Simulation summary

1. Fe₂Ir₃Zn (space group P4/mmm, tetragonal): HSE06 theoretical band gap 0.00 eV
2. TiMoC (space group R3m, rhombohedral): HISS theoretical band gap 0.00 eV